Heusler AlRu2Nb, arsenic at the aluminum position, 1 in 8
functional: r2SCAN meta-GGA
substitutional energy: 2.5 eV

GaNiPdMn(100) surface [I-4m2, #119], 9.5 Å film
functional: HISS
density of states N(E) averaged over approximately EF ± 0.2 eV: 0.316 states/eV per atom
spin polarisation of the electronic states near the Fermi level: -4.00 %
maximum atom-resolved spin moment: 4.612 Bohr magnetons

Ni12Co5Fe [Cmmm, #65], neutral vacancy on the cobalt sublattice (site 2 of 3), 36-atom cell, from the pure elements
functional: MACE-MPA-0 (machine-learned potential)
E_f: 1.6 eV

IrWO4(010) surface [Cmmm, #65], 13.4 Å film
functional: r2SCAN meta-GGA
vacuum work function: 4.7 eV

AlZr3O [Cmcm, #63], neutral vacancy on the aluminum sublattice, 30-atom cell, from the pure elements
functional: DFT (PBEsol)
E_f: 2.7 eV

Ca4IrO6 [R-3c], P substituting for O, 8.33% P
functional: r2SCAN meta-GGA
lattice constant a: 9.162 Å
length of lattice vector c: 11.75 Å
mean dopant–nearest-neighbour distance: 1.717 Å
ΔV_atom/V_atom: 4.196 %

Mo3Al2C [P4132], Cu substituting for Mo, 1 in 12
functional: HSEsol
density of states N(E) averaged over approximately EF ± 0.4 eV: 0.371 states/eV per atom

Cs2Al2P2S [C2/m]
functional: HSE06 hybrid DFT
lattice constant a: 13.12 Å
length of lattice vector b: 3.979 Å
length of lattice vector c: 8.755 Å

Mg2Cd2HgS5 [Cm], (010) surface, 4.1 Å film
functional: HISS
calculated smallest direct gap: 3.781 eV

ZnLa2Mg(110) surface [Fm-3m, #225], 10.7 Å film
functional: HSE06 hybrid DFT
remark: doubtful: it includes the strain energy of another functional's geometry
γ_surf: 0.8 J m⁻²

Pb5STe4 [C2/m, #12], sodium at the lead position (next to 6 Te), 1 in 15
functional: DFT (PBEsol)
substitutional energy: -0.3 eV

MgIn7 [Fm-3m], Cd substituting for Mg, 1 in 4
functional: DFT (PBEsol)
remark: doubtful
density of states N(E) averaged over approximately EF ± 0.4 eV: 0.515 states/eV per atom